First-principles data

According to HSE06 on r2SCAN geometries, the metal atom (of those within 4 Å) whose 1s level changes most at interstitial H (charge +1) in am-Ga2O3 (remark: such values missed their lab check; a learned potential made the glass; some sites include a lasting rearrangement of the glass) has a mean absolute ⁷¹Ga NQCC (C_Q) across 31 sites where that atom is Ga of 18.3 MHz, a lower end of the range of unsigned ⁷¹Ga quadrupole couplings C_Q at 31 such gallium sites of 6.0 MHz, a largest magnitude of the ⁷¹Ga quadrupole coupling constant C_Q over 31 sites where the metal is Ga of 33.3 MHz, a 1σ dispersion of the absolute quadrupole coupling constant C_Q of gallium-71 over 31 sites occupied by gallium of 7.4 MHz, an average absolute C_Q of ⁷¹Ga, 14 sites with 4 O neighbours of 21.8 MHz and an average absolute C_Q of ⁷¹Ga, 14 sites with 5 O neighbours of 16.3 MHz. At the LAK on r2SCAN geometries level, a metal with a share of the trapped electrons at interstitial H (charge -1; with two electrons trapped on metals) in amorphous Ga-Zn oxide (Ga:Zn = 1:1) (remark: such values missed their lab check; a learned potential made the glass; some sites may ionize in a larger cell; most sites include a lasting rearrangement of the glass) shows a mean absolute ⁷¹Ga NQCC (C_Q) across 38 sites where that atom is Ga of 27.2 MHz, a lower end of the range of unsigned ⁷¹Ga quadrupole couplings C_Q at 38 such gallium sites of 10.5 MHz, a largest magnitude of the ⁷¹Ga quadrupole coupling constant C_Q over 38 sites where the metal is Ga of 43.5 MHz and a 1σ dispersion of the absolute quadrupole coupling constant C_Q of gallium-71 over 38 sites occupied by gallium of 7.1 MHz.